Calculated properties

Calculations on the Ge–Cd pair (neutral atoms, isolated) (lowest electronic state found, head-on collision, by centre-of-mass energy) with scalar-relativistic MP2 (remark: not checked against measurements) yield a distance of closest approach (at 1 eV) of 2.026 Å, a distance of closest approach (at 3 eV) of 1.866 Å, a distance of closest approach (at 10 eV) of 1.629 Å, a distance of closest approach (at 30 eV) of 1.382 Å, a distance of closest approach (at 100 eV) of 1.117 Å and a distance of closest approach (at 300 eV) of 0.885 Å.

With RPBE//rev-vdW-DF2, we obtain for the elementary step SiF(CH<sub>3</sub>)<sub>2</sub>* + * → Si(CH<sub>3</sub>)<sub>2</sub>* + F* on Ir(111) an activation barrier from the adsorbed reactant of 1.41 eV.

Calculations on the band of the torsion of NH2 bonded to Ga (the 3rd highest in wavenumber of 4 such; 3 modes per cell) on GaN(0001) with three NH<sub>2</sub> and one NH<sub>3</sub> per four surface Ga atoms (one adsorbate on each) (1.0 nm² cell) with r2SCAN+rVV10 (remark: not checked against measurements; the slab has an unscreened polarization field) yield an infrared intensity (per cell, field normal to the surface) of 1.2 km/mol.

With HSE06 ΔSCF on r2SCAN+rVV10 geometries, we obtain for a C atom (bonded to 3 H and C; one of 2 alike) of intact adsorbed acetylacetone (enol) on pristine p(2×2)-reconstructed Si(100) with buckled dimers (coverage 0.85 per nm²) (remark: at best metastable, as a reacted form is lower) a core-level C 1s binding energy (from the vacuum level of the adsorbate-free surface, calibrated to one measured line) of 289.70 eV.